Simulation summary

alpha-cristobalite SiO2 (101) surface carrying 4.9 × 10¹⁴ single silanols/cm², band of the scissor of NH2 bonded to Hf (one mode per cell) at the reacting site after the step O-HfBr3* + NH3 → O-HfBr2(NH2)* + HBr (earlier: HfBr4 binds at O-H and loses Br as HBr), 1.6 nm² cell by PBEsol (remark: not checked against measurements; another conformer than in r2SCAN+rVV10; the product may have lower forms; rough, from few k-points) -> IIR per cell (in-plane, x + y) 52 km/mol
otherwise H-terminated Si(110), band of the Si-H stretch of SiH bonded to Ge and two Si (one mode per cell) at the reacting site after the step SiH2Cl2(g) → SiH2Cl* + Cl* (at two bonded surface atoms (bare Si and bare Ge)), 1.3 nm² cell by PBEsol (remark: not checked against measurements; the product may have lower forms; rough, from few k-points) -> IIR per cell (in-plane, x + y) 58 km/mol
(0001) face of beta-Si3N4 carrying 6.0 OH sites and 6.0 NH sites per nm², band of the rock of CH3 bonded to Si (the highest in wavenumber of 3 such; 3 modes per cell) at the reacting site after the step O-H* + SiMe3(NMe2) → O-SiMe3* + HNMe2, 1.5 nm² cell by r2SCAN+rVV10 (remark: not checked against measurements; the product may have lower forms) -> IR intensity per cell with the field normal to the surface 59 km/mol